With RPBE//r2SCAN+rVV10, we obtain for the reaction O-Mg(C5H5)* + O3 → O-Mg(C5H5O3)* (oxidant's insertion; following O-H* + MgCp2 → O-Mg(C5H5)* + CpH; the grafted Mg is bonded to one O and one OH of the surface) on silanol-terminated SiO2(101) in the α-cristobalite structure, αOH = 4.9 OH/nm² (single silanols only) (1.63 nm² surface cell) (remark: not checked against measurements) an adsorption energy before reaction (negative if bound) of 0.01 eV and a reaction energy (from the separated reactants to the product, at the best site found) of -0.38 eV.